{"compound": "PbGe7", "space_group": "Pmm2", "method": "DFT (PBE)", "formation energy from the elements [eV atom⁻¹]": 0.10}
{"compound": "InTi2C", "space_group": "P63/mmc", "method": "WC", "formation energy from the elements [eV atom⁻¹]": -0.78}
{"compound": "MoAs", "space_group": "P63/mmc", "method": "rev-vdW-DF2", "remark": "doubtful: it includes the strain energy of another functional's geometry", "formation energy from the elements [eV atom⁻¹]": -0.18}
{"compound": "Rh3Cu3Ni2", "space_group": "R-3m", "method": "revPBE", "remark": "doubtful: it includes the strain energy of another functional's geometry", "formation energy from the elements [eV atom⁻¹]": 0.18}
{"compound": "ErSmTi2Fe22", "space_group": "Cm", "method": "DFT (PBE)", "formation energy from the elements [eV atom⁻¹]": -0.07}
{"compound": "CdCl2", "space_group": "P42/mnm", "method": "DFT (PBEsol)", "formation energy from the elements [eV atom⁻¹]": -1.12, "observed": "CdCl2 (R-3m): formation enthalpy = -391 kJ/mol (298 K)"}
{"compound": "LiErTa", "space_group": "P63/mmc", "method": "DFT (PBE)", "formation energy from the elements [eV atom⁻¹]": 0.46}
{"compound": "In3GaAl2Sb6", "space_group": "P3m1", "method": "PET-OMat-S (machine-learned potential)", "formation energy from the elements [eV atom⁻¹]": -0.11}
{"compound": "Co2GeSi", "space_group": "P21", "method": "BLYP", "remark": "doubtful: it includes the strain energy of another functional's geometry", "formation energy from the elements [eV atom⁻¹]": -0.06}
{"compound": "Al3Ta2C4", "space_group": "P63/mmc", "method": "DFT (PBE)", "formation energy from the elements [eV atom⁻¹]": -0.30}
{"compound": "NbFeBa2O6", "space_group": "P4/mmm", "method": "DFT (r2SCAN)", "remark": "not the ground state; doubtful: it includes the strain energy of another functional's geometry", "formation energy from the elements [eV atom⁻¹]": -2.78}
{"compound": "α-GaPO4", "space_group": "P3121", "method": "DFT (LDA)", "formation energy from the elements [eV atom⁻¹]": -2.46, "observed": "formation enthalpy = -1413 kJ/mol (trigonal)"}
{"compound": "Tl16Co7Sc6", "space_group": "I4/mmm", "method": "DFT (PBE)", "formation energy from the elements [eV atom⁻¹]": 0.14}
{"compound": "PbGeO2", "space_group": "P4mm", "method": "DFT (LDA)", "formation energy from the elements [eV atom⁻¹]": -1.24}
{"compound": "InGaAs2", "space_group": "P3m1", "method": "DFT (PBE)", "formation energy from the elements [eV atom⁻¹]": -0.26}
{"compound": "AlYN2", "space_group": "P3m1", "method": "DFT (PBE)", "remark": "doubtful: it includes the strain energy of another functional's geometry", "formation energy from the elements [eV atom⁻¹]": -1.42}
{"compound": "Co3RuSi8", "space_group": "C2/m", "method": "rSCAN", "remark": "doubtful: it includes the strain energy of another functional's geometry", "formation energy from the elements [eV atom⁻¹]": -0.35}
{"compound": "InBP2", "space_group": "P-4m2", "method": "DFT (PBEsol)", "formation energy from the elements [eV atom⁻¹]": 0.05}
{"compound": "ordered Cd0.2Zn0.8S", "space_group": "R3m", "method": "DFT (PBEsol)", "formation energy from the elements [eV atom⁻¹]": -0.76}
{"compound": "TlScTe2", "space_group": "I4/mcm", "method": "PET-MAD-S 1.6 (machine-learned potential)", "formation energy from the elements [eV atom⁻¹]": -0.96}
{"compound": "Sn2CaPbO6", "space_group": "P4/mmm", "method": "PW91", "remark": "doubtful: it includes the strain energy of another functional's geometry", "formation energy from the elements [eV atom⁻¹]": -1.78}
{"compound": "Ti2CoSi", "space_group": "F-43m", "method": "DFT (r2SCAN)", "remark": "doubtful: it includes the strain energy of another functional's geometry", "formation energy from the elements [eV atom⁻¹]": -0.39}
{"compound": "Ga3Ag2", "space_group": "P-3m1", "method": "DFT (r2SCAN)", "formation energy from the elements [eV atom⁻¹]": 0.12}
{"compound": "BaSrHfPbO6", "space_group": "Pmm2", "method": "DFT (PBEsol)", "formation energy from the elements [eV atom⁻¹]": -2.56}
{"compound": "SnRuBa2O6", "space_group": "Fm-3m", "method": "DFT (r2SCAN)", "remark": "doubtful: it includes the strain energy of another functional's geometry", "formation energy from the elements [eV atom⁻¹]": -2.23}
{"compound": "TiZrPb2O6", "space_group": "Pmm2", "method": "DFT (PBEsol)", "formation energy from the elements [eV atom⁻¹]": -2.45}
{"compound": "WHfC2", "space_group": "P4/mmm", "method": "DFT (r2SCAN)", "formation energy from the elements [eV atom⁻¹]": -0.48}
{"compound": "Pb2LaNaO6", "space_group": "I-42m", "method": "DFT (PBE)", "formation energy from the elements [eV atom⁻¹]": -1.54}
{"compound": "Zr2VSnSe8", "space_group": "P-3m1", "method": "DFT (r2SCAN)", "remark": "doubtful: it includes the strain energy of another functional's geometry", "formation energy from the elements [eV atom⁻¹]": -1.06}
{"compound": "Zn2CdMgO4", "space_group": "Pm", "method": "PBE+D3(BJ)", "remark": "doubtful: it includes the strain energy of another functional's geometry", "formation energy from the elements [eV atom⁻¹]": -1.59}
{"compound": "SnHfS2Se2", "space_group": "P3m1", "method": "DFT (r2SCAN)", "remark": "doubtful: it includes the strain energy of another functional's geometry", "formation energy from the elements [eV atom⁻¹]": -1.05}
{"compound": "Al3In3P2As4", "space_group": "Cm", "method": "DFT (PBEsol)", "formation energy from the elements [eV atom⁻¹]": -0.32}